According to HSE06 hybrid DFT, CsH₄Rb₃Se₄ (P1) (-1% axial strain in the [100] direction) has a computed band gap of 3.6 eV. According to DFT-LDA, Ge₂Si₃ (R-3m) has a formation energy of 0.0 eV/atom.